Computed values

When the barium copper arsenide BaCu$_4$As$_2$ (space group Cmmm) is calculated with PET-OMAD-S (machine-learned potential) (remark: without LO-TO splitting), the maximum zone-center phonon frequency (no LO-TO splitting) is 252 cm⁻¹.
When the niobium molybdenum nitride Nb$_2$Mo$_3$N$_5$ (space group P$\bar{6}$m2) (cell parameters taken from W$_2$Mo$_3$N$_5$) is calculated with hybrid DFT (HSE06), the calculated E$_{gap}$ is 0.00 eV.
When the calcium gold arsenide CaAuAs (space group P6$_3$mc) is calculated with DFT (PBEsol), the bulk modulus B$_0$ is 64 GPa.
We ran r²SCAN+rVV10 on the lead selenide Pb$_2$Se$_3$ (space group R$\bar{3}$m) and found that its minimum optical phonon frequency ω$_{min}$ at the Γ point (imaginary modes negative) is 36.90 cm⁻¹.